Simulation summary

monoclinic HfO2 (P21/c), Ti-Zr pair (Ti_{Hf}–Zr_{Hf}), charge -2, spin 1, about C1 symmetry, nucleus: Zr with 7 O at 1.96 to 2.31 Å, part of the defect, 3.91 Å from the atom with the most spin by PBEsol on HSE06 geometries => atomic spin population (Voronoi partitioning) 0.043 electrons
3C-CSi (F-43m), Zn-on-Si substitution (Zn_{Si}), 3C polytype, charge +1, spin 3/2, about Td symmetry, nucleus: Si with 4 C at 1.88 to 1.89 Å, 4.64 Å from the atom with the most spin, mean of 12 alike by DD-PBE0 on HSE06 geometries => atomic spin population (Voronoi partitioning) 0.004 electrons